Calculated properties

Calculations on ordered CdTe₀.₇₅Se₀.₂₅ (space group P4̄3m, no. 215) with r2SCAN yield a temperature coefficient of the conduction band edge at 300 K (fixed lattice) of -0.10 meV/K, a zero-point renormalization of the conduction band minimum at fixed lattice parameters of -14 meV and a CBM renormalization at 300 K without thermal expansion of -41 meV. With r2SCAN, we obtain for Li₄WO₅ (space group P1̄, no. 2) (at 300 K) a κ_L along a of 2.7 W/m-K, a lattice thermal conductivity along the b axis of 2.1 W/m-K and a κ_ph ∥ c of 2.3 W/m-K.